At the DFT (PBE) level, the Ta₂NbN₃(0 1 0) surface (space group Ima2) (8.9 Å film) (remark: doubtful: it includes the strain energy of another functional's geometry) shows a surface energy of 3.23 J/m².